Computed values

We ran DFT (r2SCAN) on Pb5Hf3Ti2O15 (R3m) (at a pressure of 10 GPa) and found that its calculated minimum direct energy gap is 2.944 eV.

We ran HSE06+D3(BJ) on C6H2B2Cl2O4 (P-1) (at a pressure of 4 GPa) and found that its calculated minimum direct energy gap is 4.350 eV.

When Li4OBr2 (I4/mmm) (-1% biaxial strain in the (110) plane) is calculated with revTPSS, the calculated minimum direct energy gap is 5.284 eV.

We ran evGW0@r²SCAN on Cd2Zn4S5Te (P3) (on the lattice of Mg2Zn4S5Te) and found that its calculated minimum direct energy gap is 3.131 eV.

We ran M06-SX on ScSb (P2_13) (remark: doubtful) and found that its calculated minimum direct energy gap is 0.714 eV.

When HfSiO4 (Cmmm) (+2.4% biaxial strain in the (010) plane) is calculated with DD-RSH-CAM, the calculated minimum direct energy gap is 4.662 eV.

When Cu2HgZrS2Te2 (C2) (-1.5% axial strain in the [001] direction) is calculated with TASK, the calculated minimum direct energy gap is 0.571 eV.

When ZnS (P63mc) (+1.2% uniaxial strain along [11-20]) is calculated with DFT-PBEsol, the calculated minimum direct energy gap is 2.049 eV. When unstrained ZnS (β, F-43m) is measured, the band gap is 3.6 eV (0 K).

We ran evGW0@r²SCAN on SrNiSO6 (P312) and found that its calculated minimum direct energy gap is 3.236 eV.

We ran DD-RSH-CAM on Ga6Al2Se5S3 (P3m1) and found that its calculated minimum direct energy gap is 2.705 eV.

We ran optB86b-vdW on cubic GeTe (Fm-3m) (at a pressure of 4 GPa) (remark: doubtful: the gap is so narrow that the bands may be crossed or inverted) and found that its calculated minimum direct energy gap is 0.133 eV.

We ran GW (G₀W₀@HSE06) on Pb3S2Te (P-3m1) and found that its calculated minimum direct energy gap is 0.879 eV.

We ran hybrid DFT (HSE06) on CaMgPH (R-3m) and found that its calculated minimum direct energy gap is 3.161 eV and its hole effective mass (harmonic mean over directions) is 0.413 m₀.

When C3H9ClSi (P2_1/m) (at a pressure of 1.5 GPa) is calculated with HSE06+D3, the calculated minimum direct energy gap is 7.585 eV.

When Zn3CdHgSeTe4 (Pm) is calculated with revTPSS, the calculated minimum direct energy gap is 0.152 eV.

When MgPb2Sn3Te5Se (Cm) is calculated with hybrid DFT (HSE06), the calculated minimum direct energy gap is 1.044 eV.

We ran hybrid DFT (HSE06) on YbBiO4 (I41/amd) (on the lattice of YbVO4) (remark: 4f levels left out) and found that its calculated minimum direct energy gap is 2.709 eV.

When Zn3S2Te (P63mc) is calculated with AM05, the calculated minimum direct energy gap is 0.403 eV.

When In2B3N5 (I-4m2) is calculated with B3LYP, the calculated minimum direct energy gap is 2.114 eV.

When Ag2Sc2Te3Se (Pc) (in the Ag2In2Te3Se lattice) is calculated with DFT (LDA), the calculated minimum direct energy gap is 1.601 eV.

We ran hybrid DFT (HSE06) on Rb3RhH6 (Fm-3m) (at a pressure of 6 GPa) and found that its calculated minimum direct energy gap is 4.967 eV and its hole effective mass (harmonic mean over directions) is 0.975 m₀.

We ran TASK on Ca3WO6 (P21/c) (-1.2% uniaxial strain along [100]) and found that its calculated minimum direct energy gap is 4.401 eV.

We ran DFT (LDA) on BaBiTe2F (C2/m) and found that its calculated minimum direct energy gap is 0.716 eV.

We ran HSE12 on Sr4Zr4O11 (Amm2) and found that its calculated minimum direct energy gap is 1.524 eV.

When Cd2Al2O5 (R3m) is calculated with DFT (r2SCAN), the calculated minimum direct energy gap is 0.911 eV.

We ran PBEsol+D3 on HgMg4S5 (I-4) (+4.5% axial strain in the [110] direction) and found that its calculated minimum direct energy gap is 2.317 eV.

When Rb2O8IBr (I-4m2) is calculated with hybrid DFT (HSE06), the calculated minimum direct energy gap is 4.705 eV.

When LiGaSnSe4 (I-4) is calculated with hybrid DFT (HSE06), the calculated minimum direct energy gap is 2.471 eV and the hole effective mass (harmonic mean over directions) is 0.496 m₀.

We ran M08-SO on C2H6Cd (P2_1/c) (at a pressure of 2 GPa) and found that its calculated minimum direct energy gap is 6.846 eV.

We ran hybrid DFT (HSE06) on Cu3AgNb4O12 (P1) (at a pressure of 5 GPa) and found that its calculated minimum direct energy gap is 2.076 eV.

We ran revM06 on C6H9FO4 (P2_12_12_1) and found that its calculated minimum direct energy gap is 8.047 eV.

When Ca2Al2Te5 (P-3m1) is calculated with DFT (LDA), the calculated minimum direct energy gap is 0.360 eV.